Calculated properties

OH-terminated m-HfO2(-111) (terminal OH: 2.3 nm⁻², bridging OH: 2.3 nm⁻²), I atom (in I3Si; bonded to Si; one of 2 alike) of reacted SiI4 (split into I3Si (on Hf and O) and I (on Hf)), areal coverage of 0.76 per square nanometer by PBEsol ΔSCF on r²SCAN+rVV10 geometries (remark: its lab check passed, but had no case like this; other products may be lower) -> binding energy Eb of the iodine 3d5/2 level with respect to the vacuum level of the surface without adsorbates (calibrated to one measured line) 625.53 eV
α-cristobalite SiO2(101) with 4.9 single silanols per nm², reaction O-Sc(C5H5)2* + H2O → O-Sc(C5H5)(OH)* + CpH (co-reactant's ligand exchange; following O-H* + ScCp3 → O-Sc(C5H5)2* + CpH; the grafted Sc is bonded to one O and one OH of the surface), 1.63 nm² cell by RPBE//r²SCAN+rVV10 (remark: r2SCAN+rVV10 missed its lab check on barriers; the path ends above the lowest product, and the step's own rise may be far lower) -> overall ΔE‡ including the desorption step (greatest rise from any state to any that follows it) 0.97 eV